First-principles data

* Bi7Ru3O18 in Cm, no. 8: r²SCAN electron density of states mass 2.3 m_e, effective density of conduction states at 300 K 9e+19 per cm³, distance to the next conduction band of its spin 0.20 eV, hole mass 1.1 m_e, hole density of states mass 1.3 m_e, effective density of valence states at 300 K 3.7e+19 per cm³
* FeTh2S5 in C2/c: r²SCAN electron density of states mass 9.7 m_e, effective density of conduction states at 300 K 7.6e+20 per cm³, distance to the next conduction band of its spin 0.03 eV, hole mass 4.9 m_e, hole density of states mass 6.9 m_e, effective density of valence states at 300 K 4.6e+20 per cm³
* K2TaF7 in Pnma, no. 62: r²SCAN electron density of states mass 17 m_e, effective density of conduction states at 300 K 1.7e+21 per cm³, distance to the next conduction band 0.00 eV, hole mass 28 m_e, hole density of states mass 17 m_e, effective density of valence states at 300 K 1.7e+21 per cm³
* LaAgOSe in P4/nmm, no. 129: r²SCAN electron density of states mass 0.31 m_e, effective density of conduction states at 300 K 4.3e+18 per cm³, distance to the next conduction band 1.10 eV, hole mass 0.70 m_e, hole density of states mass 1.6 m_e, effective density of valence states at 300 K 4.9e+19 per cm³
* Rb5PdO2I in P4/mmm, no. 123: r2SCAN+rVV10 electron density of states mass 2.1 m_e, effective density of conduction states at 300 K 7.5e+19 per cm³, distance to the next conduction band 1.10 eV, hole mass 5.4 m_e, hole density of states mass 8.3 m_e, effective density of valence states at 300 K 6e+20 per cm³
* C3H7N5O6 in P-1, no. 2: r2SCAN+rVV10 electron density of states mass 3.6 m_e, effective density of conduction states at 300 K 1.7e+20 per cm³, distance to the next conduction band 0.06 eV, hole mass 8.6 m_e, hole density of states mass 8.1 m_e, effective density of valence states at 300 K 5.8e+20 per cm³
* ordered Cs0.5Li0.5OsO4 in C2/m, no. 12: r²SCAN electron density of states mass 6.1 m_e, effective density of conduction states at 300 K 3.8e+20 per cm³, distance to the next conduction band of its spin 0.07 eV, hole mass 32 m_e, hole density of states mass 13 m_e, effective density of valence states at 300 K 1.2e+21 per cm³
* Fr2MgFe(CN)6 in Fm-3m, no. 225: r²SCAN electron density of states mass 7.4 m_e, effective density of conduction states at 300 K 5e+20 per cm³, distance to the next conduction band 0.00 eV, hole mass 3.5 m_e, hole density of states mass 13 m_e, effective density of valence states at 300 K 1.2e+21 per cm³
* Rb3TlNp2Se6 in C2/m, no. 12: r2SCAN+rVV10 electron density of states mass 13 m_e, effective density of conduction states at 300 K 1.2e+21 per cm³, distance to the next conduction band of its spin 0.05 eV, hole mass 1.8 m_e, hole density of states mass 2.2 m_e, effective density of valence states at 300 K 8.2e+19 per cm³
* KTmS2 in R-3m, no. 166: r²SCAN electron density of states mass 1.4 m_e, effective density of conduction states at 300 K 4.2e+19 per cm³, distance to the next conduction band 2.61 eV, hole mass 0.85 m_e, hole density of states mass 1.7 m_e, effective density of valence states at 300 K 5.7e+19 per cm³
* ilvaite (CaFe3Si2O8(OH)) in Pnma, no. 62: r2SCAN+U electron density of states mass 10 m_e, effective density of conduction states at 300 K 8.1e+20 per cm³, distance to the next conduction band of its spin 0.00 eV, hole mass 17 m_e, hole density of states mass 15 m_e, effective density of valence states at 300 K 1.5e+21 per cm³
* ordered KNa0.5Li0.5S in Ibam, no. 72: r²SCAN electron density of states mass 0.34 m_e, effective density of conduction states at 300 K 5e+18 per cm³, distance to the next conduction band 1.08 eV, hole mass 2.4 m_e, hole density of states mass 4.7 m_e, effective density of valence states at 300 K 2.5e+20 per cm³
* SrLa4Al4TiO15 in Pmma, no. 51: r²SCAN electron density of states mass 2.7 m_e, effective density of conduction states at 300 K 1.1e+20 per cm³, distance to the next conduction band 0.02 eV, hole mass 2.5 m_e, hole density of states mass 4.9 m_e, effective density of valence states at 300 K 2.7e+20 per cm³
* KCa2Ta3O10 in P4/mmm: r²SCAN electron density of states mass 0.89 m_e, effective density of conduction states at 300 K 2.1e+19 per cm³, distance to the next conduction band 0.24 eV, hole mass 3.4 m_e, hole density of states mass 9.5 m_e, effective density of valence states at 300 K 7.3e+20 per cm³
* Sr4Nb2O9 in Immm, no. 71: r²SCAN electron density of states mass 1.2 m_e, effective density of conduction states at 300 K 3.4e+19 per cm³, distance to the next conduction band 0.04 eV, hole mass 3.3 m_e, hole density of states mass 8.0 m_e, effective density of valence states at 300 K 5.7e+20 per cm³
* Lu2MnSe4 in Fd-3m, no. 227: r2SCAN+rVV10 electron density of states mass 0.46 m_e, effective density of conduction states at 300 K 7.7e+18 per cm³, distance to the next conduction band of its spin 0.30 eV, hole mass 0.88 m_e, hole density of states mass 1.3 m_e, effective density of valence states at 300 K 3.8e+19 per cm³